Calculated properties

According to ωB97M-V//r²SCAN+rVV10, the reaction O-SiH3* + H2O + H2O → O-SiH2(OH)* + H2 + H2O (co-reactant's ligand exchange; following O-H* + SiH3(NiPr2) → O-SiH3* + HNiPr2; the grafted Si is bonded to one O of the surface) on α-cristobalite SiO<sub>2</sub>(101) surface with a single-silanol density of 4.9 nm⁻² (1.63 nm² surface cell) (remark: not checked against measurements) has a co-adsorption energy of both molecules before reaction (negative if bound) of -1.28 eV, a reaction energy (from the separated reactants to the separated products) of -1.01 eV, a reaction energy (from the separated reactants to the separated products, at the best site found) of -1.34 eV, a reaction energy (from the separated reactants to the adsorbed products, before desorption) of -1.71 eV and a desorption energy of both gaseous products of 0.70 eV.